First-principles data

Calculations on a (100) slab of SrPt2ZnGe in I-4m2, tetragonal (10.8 Å film) with hybrid DFT (HSE06) yield a work function Φ of 3.80 eV.
With DFT (PBEsol), we obtain for a neutral Mg vacancy in MgLaGa2Al in I-4m2 (25-atom cell) a DOS within ~0.4 eV of E_F of 0.410 states/eV per atom.